DFT results

1. rhombohedral cesium trichlorogermanate (R3m): DFT-r2SCAN average volume per atom 32.4 A^3/atom